Simulation summary

Y$_4$Ag$_3$Zn(110) surface (space group P4/mmm) (thickness t = 7.5 Å) was studied in hybrid DFT (HSE06), where its computed bandgap equals 0.00 eV.
Within r2SCAN+D3(BJ), a nanosheet of Ta$_2$CSb$_2$ (space group R$\bar{3}$m) (1-layer slab) is found to have a density of states within about 0.2 eV of the Fermi energy of 0.412 states/eV per atom.
Within r2SCAN+rVV10, PtSCl$_2$ (space group P$\bar{1}$) is found to have a D$_{calc}$ of 5.454 g/cm3, a mean nearest-neighbour distance of 2.196 Å, a lattice constant b of 6.514 Å, a c of 7.491 Å and a mean interatomic distance between sulfur and its 4 nearest neighbouring atoms of 2.388 Å.
Ge on the Bi site (site 2 of 2) in CaBi$_2$HfO$_6$ (space group R3) (substitution level 1/6) was studied in DFT (PBEsol), where its computed widest DOS gap near the Fermi level E$_F$ equals 1.581 eV and its computed energy gap between occupied and unoccupied states equals 0.242 eV.
Within hybrid DFT (HSE06), InGa$_2$P$_2$Sb(010) surface (space group Imm2) (thickness t = 4.1 Å) is found to have an electron affinity χ of 3.39 eV.
Within DFT (PBEsol), Zn$_2$Al$_7$(10$\bar{1}$0) surface (space group P$\bar{3}$1m) (thickness t = 12.7 Å) is found to have a vacuum work function of 4.17 eV.
Within r2SCAN+D3(BJ)+SOC, Cd on the Au site in YAu$_2$ (space group I4/mmm) (substitution level 1/18) (remark: doubtful: it includes the strain energy of another functional's geometry) is found to have an energy of substitution of 0.83 eV.
Within DD-r2SCANH, a neutral Rb-site vacancy (6-fold site) in Rb$_3$CrH$_6$ (space group Fm$\bar{3}$m) (calculated in a cell of 40 atoms) (remark: doubtful) is found to have a computed widest DOS gap near the Fermi level E$_F$ of 2.416 eV.
In on the Zn site in SrZn$_2$ (space group P6/mmm) (substitution level 1/24) was studied in r2SCAN+rVV10, where its energy of substitution equals -0.45 eV.
Ga on the Si site (5-fold site) in ThIrSi$_3$ (space group I4mm) (doped with 16.7% gallium, biaxially strained by -2% in the ordered crystal's own (001) plane) was studied in LDA+SOC, where its density of states within about 0.4 eV of the Fermi energy equals 0.392 states/eV per atom.
Within PET-OMat-S (machine-learned potential), Ca$_6$AlFeO$_2$ (space group Fm$\bar{3}$m) is found to have a G$_H$ of 33.83 GPa, a Young's modulus E in the Hill approximation of 81.46 GPa, a highest Gamma-point phonon wavenumber of the calculated cell of 330.3 1/cm, an energy of mixing ΔE$_{mix}$ (reference states: Ca$_3$AlO and Ca$_3$FeO, both in space group Pm$\bar{3}$m) of 5.746 meV per atom, a Voigt-Reuss-Hill Poisson ratio ν$_{VRH}$ of 0.204 and a longitudinal sound velocity v$_l$ (polycrystalline) of 5.945 km/s.
Cl on the O site (2-fold site) in SrV$_3$O$_7$ (space group Pmmn) (dopant: Cl, 3.57%) was studied in hybrid DFT (HSE06), where its a equals 5.311 Å, its lattice constant b equals 10.42 Å, its c equals 5.722 Å, its ⟨d$_{NN}$⟩ at the dopant site equals 2.265 Å and its change in average atomic volume equals 2.892 %.
Within rVV10, Sb on the Si site in Si$_2$SSe$_3$ (space group Cm) (dopant: Sb, 25%) is found to have a cell spin magnetic moment of 0.990 μ_B and a highest spin moment of any atom of 0.211 μ_B.
In$_2$Al$_3$P$_2$As$_3$ (space group C2) was studied in r2SCAN+SOC (remark: doubtful), where its electron effective mass m* equals 0.33 m_e.
Pd2NiSb6 (space group P-31m) was studied in PBEsol+DMFT, where its largest screened d-shell local moment in the paramagnetic phase equals 0.047 μ_B, its largest instantaneous d-shell magnetic moment equals 0.967 μ_B and its ratio of the quasiparticle effective mass to the band mass equals 1.049.
Within AM05, Ag on the Pd site (site 3 of 3) in FePd$_3$ (space group C2/m) (substitution level 1/24) (remark: doubtful: it includes the strain energy of another functional's geometry) is found to have an energy of substitution of 0.43 eV.
Within hybrid DFT (HSE06), Hg$_3$SSe$_2$(010) surface (space group Cc) (thickness t = 19.3 Å) is found to have an electron affinity χ of 5.14 eV.
A neutral In-site vacancy (site 1 of 2) in ScIn$_2$AlN$_4$ (space group P2/m) (calculated in a cell of 32 atoms) was studied in mBEEF (remark: doubtful: the moment doesn't fit the electron count, so bands are partly filled on this k-mesh), where its computed widest DOS gap near the Fermi level E$_F$ equals 1.605 eV and its computed energy gap between occupied and unoccupied states equals 0.000 eV.
Sb substituting for Si in Mg2SiO4 (space group P-3m1) (1 in 6) was studied in r2SCAN+rVV10, where its cell spin magnetic moment equals 1 μ_B and its highest spin moment of any atom equals 0.246 μ_B.
Within DFT (PBEsol), FePd$_4$(110) surface (space group I4/m) (thickness t = 12.9 Å) is found to have a density of states within about 0.2 eV of the Fermi energy of 0.980 states/eV per atom, a spin polarization ratio near the Fermi energy of -49.41 % and a highest spin moment of any atom of 3.280 μ_B.
Cu substituting for Zn (site 2 of 2) in Pd12Zn3Bi (space group P4/mmm) (1 in 6) was studied in DFT (PBEsol), where its density of states within about 0.4 eV of the Fermi energy equals 0.796 states/eV per atom.
Within DFT (r2SCAN), Au on the Cu site in SrNiCuSi (space group P$\bar{6}$m2) (substitution level 1/8) is found to have an a of 4.083 Å, a c of 10.59 Å, a mean dopant–neighbour distance over the 6 closest atoms of 2.551 Å and a change in average atomic volume of 1.242 %.
A nanosheet of HfTiSSe$_3$ (space group C2/m) (1-layer slab) was studied in HSE06+D3, where its electron affinity χ equals 5.23 eV.
A neutral P antisite on the Pd site in PdMoP$_2$ (space group P6$_3$/mmc) (calculated in a cell of 32 atoms) was studied in mBEEF, where its density of states within about 0.4 eV of the Fermi energy equals 0.361 states/eV per atom.
Within DFT (PBEsol), BaAgF$_5$ (space group P$\bar{1}$) (remark: without LO-TO splitting) is found to have a maximum zone-center phonon frequency (no LO-TO splitting) of 592 1/cm.
Within hybrid DFT (HSE06), Al on the Si site (site 5 of 5) in Sn$_3$Si$_5$C$_6$Ge$_2$ (space group P1) (substitution level 1/10) is found to have a density of states within about 0.4 eV of the Fermi energy of 0.027 states/eV per atom.
The neutral Cu interstitial in LaCrF$_6$ (space group Fm$\bar{3}$m) (calculated in a cell of 32 atoms) was studied in DFT (PBEsol) (remark: doubtful), where its highest spin moment of any atom equals 2.479 μ_B.
Ca on the Nb site in L10 NbIr (substitution level 1/16) was studied in HISS, where its density of states within about 0.4 eV of the Fermi energy equals 0.651 states/eV per atom.
Within HSE03, Ag$_4$Al$_3$(100) surface (space group Immm) (thickness t = 7.6 Å) is found to have a vacuum work function of 4.21 eV.
Si on the Ge site in Co$_3$Ga$_2$Ge (space group Cmmm) (substitution level 1/4) was studied in DFT (PBEsol), where its density of states within about 0.4 eV of the Fermi energy equals 0.566 states/eV per atom, its spin polarization ratio near the Fermi energy equals 15.70 %, its cell spin magnetic moment equals 5.794 μ_B and its highest spin moment of any atom equals 0.564 μ_B.
Within PET-OMat-S (machine-learned potential), Co$_5$Ag$_3$ (space group Cmmm) is found to have a θ$_D$ from the mean sound velocity of 326.1 K.
wolframite-type magnesium molybdate(001) surface (space group P2/c) (thickness t = 9.8 Å) was studied in HISS, where its electron affinity χ equals 4.39 eV.